Q: What does GGA-PBE give for BaSrZrTiO6 (Pmm2) (remark: doubtful: the cell and its end members may not have kept one structure)?
A: The mixing energy relative to Ba2ZrTiO6 and Sr2ZrTiO6 in the P4mm structure is 3.839 meV per atom.